First-principles data

1. hexagonal MgSc<sub>2</sub>B<sub>6</sub> [No. 191]: r2SCAN DOS within ~0.4 eV of E<sub>F</sub> 0.209 states/eV per atom, VRH shear modulus G 183.4 GPa, Young's modulus (Voigt–Reuss–Hill average) 411.7 GPa, elastic stiffness constant C<sub>11</sub> 496.7 GPa, elastic stiffness constant C<sub>12</sub> 53.39 GPa, elastic stiffness constant C<sub>13</sub> 40.86 GPa
2. InGa2As3 [C2221], (110) surface, 16.5 Å film: HSE06 surface energy γ 0.9 J m-2
3. CsRbSrSe2O8 [R3m]: PBE0 (remark: doubtful: it includes the strain energy of another functional's geometry) E<sub>mix</sub> (ref. Rb<sub>2</sub>SrSe<sub>2</sub>O<sub>8</sub> and Cs<sub>2</sub>SrSe<sub>2</sub>O<sub>8</sub>, both R-3m) 3.098 meV/atom
4. tetragonal Nb<sub>3</sub>Si<sub>2</sub> [No. 127], Fe dopant on a Nb site (4-fold site), 8.33% Fe: WC DOS within ~0.4 eV of E<sub>F</sub> 0.574 states/eV per atom, spin polarisation near the Fermi level -14.01 %, total magnetization of the cell 2.795 Bohr magnetons, largest local magnetic moment (spin contribution) 2.477 Bohr magnetons
5. rhombohedral Ba<sub>2</sub>AuP [No. 166]: r2SCAN atomic volume 37 Å3/atom
6. Ir2CoGe4 [C2/m], (110) surface, 9.8 Å film: BEEF-vdW calculated bandgap energy 0.0 eV
7. orthorhombic Cu<sub>4</sub>Bi<sub>4</sub>Hf<sub>2</sub>O<sub>8</sub>Se<sub>3</sub>S [No. 38]: SevenNet-l3i5 (machine-learned potential) maximum zone-centre phonon frequency ω<sub>max</sub> of the modelled cell 594.6 cm⁻¹
8. tetragonal SrMgAgSn<sub>2</sub> (100) surface [No. 119], 6.9 Å film: HSE06 DOS within ~0.2 eV of E<sub>F</sub> 0.339 states/eV per atom
9. cubic ZrNbCo<sub>4</sub> [No. 216], Ta dopant on a Zr site, 1 in 4: HSE03 DOS within ~0.4 eV of E<sub>F</sub> 0.603 states/eV per atom, spin polarisation near the Fermi level 28.86 %, total magnetization of the cell 23.46 Bohr magnetons, largest local magnetic moment (spin contribution) 1.853 Bohr magnetons
10. orthorhombic Ga<sub>3</sub>N<sub>2</sub>P (100) surface [No. 44], 6.8 Å film: HSE06 calculated direct gap E<sub>g</sub>,dir 2.696 eV
11. tetragonal Nb<sub>2</sub>Fe [No. 139], neutral Nb vacancy, 27-atom cell, Nb-rich: PBEsol formation energy 2.0 eV
12. CdHg4Se2Te3 [I-4m2], (100) surface, 4.5 Å film: r2SCAN+D4 electron affinity 4.0 eV
13. rhombohedral MgHfAs<sub>2</sub> (10-10) surface [No. 166], 5.5 Å film: PBEsol average nearest-neighbor distance 2.588 Å, film thickness t from the outermost nuclear positions 5.280 Å, shortest interatomic distance 2.511 Å
14. SrTaNO2 [Ima2]: HSE06 median optical transition energy 7.273 eV
15. trigonal Ag<sub>4</sub>CuIn [No. 156], neutral In vacancy, 24-atom cell, from the pure elements: MS0 (remark: doubtful: it includes the strain energy of another functional's geometry) formation energy -0.3 eV
16. monoclinic In<sub>2</sub>HfCl<sub>2</sub>Br<sub>4</sub> (001) surface [No. 12], 11.9 Å film: HSE06 electron affinity 3.2 eV